Within HSE, the point defect Ta(Al) in α-alumina (space group R-3c, no. 167) (spin magnetic moments of 2 and 3 μB in charge states 0 and -1, respectively) (remark: such barriers missed their lab check, and real ones can be far lower) is found to have a classical barrier for electron capture at charge state 0 (configuration-coordinate diagram) of 0.02 eV and an activation barrier for capture of an electron at charge 0, Marcus model of 0.02 eV.
An O atom (bonded to C and Ti, and to Mo of the surface; one of 4 alike) of intact adsorbed Ti(OMe)4 on clean (110) surface of molybdenum (surface coverage 0.89 nm⁻²) was studied in RPBE ΔSCF on r²SCAN+rVV10 geometries (remark: not checked against measurements), where its core-level O 1s binding-energy shift (relative to O bonded to C and Ti in gaseous Ti(OMe)4, after adding the adsorbate-free surface's work function) equals -0.81 eV.
the reaction Ti(N(CH3)2)2Cl2* → Ti(N(CH3)2)2Cl* + Cl* on Al-terminated Al3Ti(110) precovered with 17.1 Al per nm² (surface cell area 1.4 nm²) was studied in r²SCAN+rVV10//rev-vdW-DF2 (remark: the same calculation in rev-vdW-DF2 missed its lab check on clean surfaces' barriers), where its activation energy (Ea) relative to the adsorbed reactant state equals 0.43 eV, its transition-state level on the energy profile, with the gas-phase reactant as zero equals -0.36 eV and its difference in gas-referenced transition-state energy between the covered and clean surfaces (covered − clean) equals 1.45 eV.
α-Ga₂O₃ (R-3c) with Mo at 6.25% of the Ga positions and a dopant density of 2.6 × 10²¹ /cm³ (neutral dopants in a periodic supercell, undoped r2SCAN lattice parameters, without SOC) was studied in HSE06 on r²SCAN geometries (remark: not checked against measurements), where its calculated mean energy of the majority-spin in-gap impurity band above the valence band maximum equals 2.78 eV, its calculated in-gap impurity band minimum above the VBM (majority spin) equals 2.72 eV, its calculated majority-spin in-gap impurity band maximum above the valence band edge equals 2.91 eV, its occupation of the spin-up (majority) impurity band in the bandgap equals 100 %, its proportion of the impurity-induced majority-spin gap states residing on molybdenum equals 78 % and its proportion of the impurity-induced majority-spin gap states on the molybdenum atom's nearest neighbours equals 14 %.
Within HSE, Al on Si's site next to Zr on Si's site in α-quartz SiO2 (space group P3221) (charge 0, spin 1/2, about C1 symmetry, nucleus: O with 1 Si at 1.61 Å and 1 Al at 1.73 Å, 2.39 Å from the atom with the most spin) (remark: HSE06, which gave the structure, may spread the hole too far) is found to have a smallest-magnitude principal value of the ¹⁷O hyperfine tensor of 5.64 MHz, a principal component of A(¹⁷O) with the second-largest magnitude of 6.28 MHz, a ¹⁷O principal hyperfine coupling constant (largest in magnitude) of -114 MHz and a core-polarization contribution to the ¹⁷O isotropic hyperfine coupling constant of 33.3 MHz.
Br atom transfer from adsorbed SiHBr₂ to the Si-terminated (112) surface of tetragonal WSi₂, leaving SiHBr* was studied in harmonic transition-state theory on r²SCAN+rVV10//rev-vdW-DF2 (remark: the same calculation in rev-vdW-DF2 missed its lab check on barriers; the surface itself rearranges; no saddle, as the path falls straight to the products), where its 300 °C reverse rate constant per site at unit coverages, log10(k/s⁻¹) equals 6.0.
N replacing O, plus added H, near the interface of an amorphous Al₂O₃ layer on amorphous In₃GaZn₂O₈ (2.4 Å from interface 1 on the amorphous In₃GaZn₂O₈ side) was studied in r²SCAN (remark: one site in one model; includes a wider rearrangement of the stack; the passivant doesn't stay bonded at the defect; its depth differs with its charge; not checked against measurements), where its hydrogen binding energy (positive when bound, relative to the free atom) for a charge-conserving reaction at q = +4 equals 3.05 eV.
Within HSE, an O vacancy near the interface of Al2O3 on In-terminated InP(001) (0.1 Å into the amorphous Al2O3 from interface 1, the upper cation-terminated (001) face of InP against Al2O3, at a site bonded to 1 Al + 2 In) (remark: one site in one model) is found to have a total spin magnetization in charge state +1 of 1 μB, a smallest Al-In spacing across the vacancy for defect charge +1 of 3.18 Å and a maximum on-site spin moment from Hirshfeld partitioning, on In, charge state +1 of 0.28 μB.